Crystal  Symmetry  Method  Near-Fermi-level density of states (DOS, window half-width ≈ 0.2 eV) [states/eV per atom]  Average Fermi velocity [10⁵ m/s]
VPt2Ag  P4/mmm  HISS  0.461  6.828